r²SCAN run on NaRhTe2 (R3m) finished: mean atomic volume = 25.7 A^3/atom
DD-PBE0 run on orthorhombic S2Si, ε = -2.25% along [010], all other strain components zero finished: calculated lowest direct band-gap energy E_dir = 4.792 eV